At the PET-MAD-S 1.6 (machine-learned potential) level, a two-dimensional crystal of Sn2PtS4Se2 (both in-plane lattice constants changed by +0.8%) shows an elastic strain energy of 1.472 meV atom⁻¹ and a mean in-plane stress (σxx + σyy)/2 (negative in compression) of 0.736 N/m.

According to PBE+D3(BJ), tetragonal AuBiO2 in P4mm (remark: doubtful) has an average DOS within approximately ±0.2 eV of the Fermi level of 0.120 states/eV per atom.

According to AM05, tetragonal BaSrTi2O6 in P4/mmm (-2.4% [110] uniaxial strain) has an orientationally averaged effective hole mass (harmonic average) of 1.149 m₀.

At the DFT (PBE) level, monoclinic PtPdFe2 in C2/m shows an average DOS within approximately ±0.2 eV of the Fermi level of 0.798 states/eV per atom, an average vF of 3.593 10⁵ m/s, a spin polarization near EF of -59.33 % and a largest local magnetic moment (spin contribution) of 2.901 Bohr magnetons.

At the PET-OMat-S (machine-learned potential) level, trigonal Sn2Si4C5Ge in P3m1 (biaxially strained by +3% in the (0001) plane) shows a mean atomic volume of 14.6 Å^3/atom.

At the r2SCAN meta-GGA level, monoclinic Li3V3TiO8 in P2_1/c shows a largest local magnetic moment (spin contribution) of 1.770 Bohr magnetons.

According to r2SCAN meta-GGA, BiSbO4 in P-4m2 (at 5 GPa) has an average DOS within approximately ±0.2 eV of the Fermi level of 0.077 states/eV per atom.

At the DFT (PBEsol) level, orthorhombic LiSbS2 in Pmmm (external pressure of 4 GPa) shows an average DOS within approximately ±0.2 eV of the Fermi level of 0.347 states/eV per atom and an average vF of 5.415 10⁵ m/s.

At the PBE+SOC level, tetragonal Sn5Te4 in I4/mmm shows an average DOS within approximately ±0.2 eV of the Fermi level of 0.424 states/eV per atom.

According to PET-MAD-S 1.6 (machine-learned potential), rhombohedral SrCdF4 in R-3m has a mean atomic volume of 14.5 Å^3/atom.

According to PBE+D3(BJ), hexagonal CaLuNH2 in P-6m2 has a density of 3.866 g/cm3, an average nearest-neighbor distance ⟨dNN⟩ of 2.223 Å, a unit cell dimension a of 3.627 Å, a cell length c of 8.710 Å and a mean bond length between the Lu site and its 3 nearest neighbours of 2.094 Å.

At the HSE03 level, monoclinic MgZnTe2 in Cm (Cm site ordering, fraction of unlike pairs = 54%) (remark: doubtful: it includes the strain energy of another functional's geometry) shows an energy relative to the Cm ordering with 58% unlike pairs of 3.245 meV atom⁻¹.

According to DFT (PBE), rhombohedral Pb2TeS in R-3m (biaxially strained by +3% in the (0001) plane) has a unit cell dimension a of 4.571 Å, a cell length c of 21.09 Å, a density of 7.493 g/cm3, an average nearest-neighbor distance ⟨dNN⟩ of 3.123 Å, a shortest center-to-vertex distance in the S coordination polyhedron of 3.072 Å and a d_max from S to its first coordination shell of 3.072 Å.

According to r2SCAN meta-GGA, Pt3PdGeSi3 in Pm (+3% biaxial strain in the (100) plane, other dimensions held) has an average nearest-neighbor distance ⟨dNN⟩ of 2.448 Å, a shortest center-to-vertex distance in the Si coordination polyhedron of 2.409 Å and a d_max from Si to its first coordination shell of 3.010 Å.

At the DFT (PBE) level, LiGa2As2 in Cmmm (remark: doubtful) shows an average DOS within approximately ±0.2 eV of the Fermi level of 0.403 states/eV per atom.

According to DFT (PBE), Al2PAs in Cm has a theoretical band-gap energy of 1.48 eV.

According to DFT (PBEsol), orthorhombic HfTiSi4 in Amm2 (+2.4% [100] uniaxial strain) has a unit cell dimension a of 3.685 Å, a lattice parameter b of 3.557 Å, a cell length c of 13.81 Å, a density of 6.214 g/cm3, an average nearest-neighbor distance ⟨dNN⟩ of 2.542 Å and a shortest center-to-vertex distance in the Si coordination polyhedron of 2.423 Å.

At the DFT (PBE) level, tetragonal CoRuCu in I4mm shows an enthalpy of formation of 0.22 eV per atom.

At the PET-MAD-S 1.6 (machine-learned potential) level, tetragonal MgScS2I in I-4m2 (biaxially strained by -1.5% in the (001) plane) shows a mean atomic volume of 26.4 Å^3/atom.

At the SevenNet-l3i5 (machine-learned potential) level, orthorhombic PNbO4 in Cmmm shows a mean atomic volume of 10.0 Å^3/atom.

According to Stillinger-Weber (force field), orthorhombic Cd2Hg2S3Se in Pmm2 has a minimum optical phonon frequency ω_min at the Γ point (imaginary modes negative) of 56.94 cm-1.

According to HSE03, triclinic YLuAl6O12 in P1 has a theoretical direct gap Eg,dir of 5.505 eV.

According to DFT (PBEsol), a two-dimensional crystal of ZrSSe (keeping the SnSSe lattice) (remark: without LO-TO splitting) has a top zone-centre optical mode of 312 cm-1.

According to PET-OMAD-S (machine-learned potential), MgCuAl2 in Cmcm (+0.75% shear strain between [100] and [010]) has an elastic strain energy of 0.091 meV atom⁻¹ and a shear stress τ of 0.251 GPa.

According to MS2, CoNiGeSi in Pm has an average DOS within approximately ±0.2 eV of the Fermi level of 0.310 states/eV per atom.

According to DFT (PBEsol), monoclinic Hf2ZrTiSi4 in Pm has a shortest center-to-vertex distance in the Hf coordination polyhedron of 2.647 Å and a d_max from Hf to its first coordination shell of 2.909 Å.

At the DFT (PBE) level, monoclinic Li6F5Br in P2/m (external pressure of 6 GPa) shows a unit cell dimension a of 5.685 Å, a lattice parameter b of 2.990 Å, a cell length c of 7.058 Å, a density of 3.005 g/cm3, an average nearest-neighbor distance ⟨dNN⟩ of 1.975 Å and a shortest center-to-vertex distance in the Li coordination polyhedron of 1.850 Å.

According to DFT (PBEsol), monoclinic Ti7IrSi8 in Pm (biaxially strained by -0.5% in the (001) plane) has a d_max from Ti to its first coordination shell of 2.730 Å and a (001) out-of-plane strain of 0.540 %.

At the PBE0 level, triclinic ZnV2P4O14 in P-1 shows a theoretical band-gap energy of 3.88 eV.

According to HSE06 hybrid DFT, monoclinic TaPO5 in C2/c (keeping the VPO5 lattice) has a theoretical band-gap energy of 5.59 eV.

According to PBE+D3, SrPb in Cmcm has an average DOS within approximately ±0.2 eV of the Fermi level of 0.450 states/eV per atom and an average vF of 4.512 10⁵ m/s.

According to MACE-MPA-0 (machine-learned potential), orthorhombic Ba3LaAs2 in Immm has an arithmetic mean of the Voigt and Reuss shear moduli of 15.65 GPa and an aggregate Young's modulus Y (VRH) of 39.76 GPa.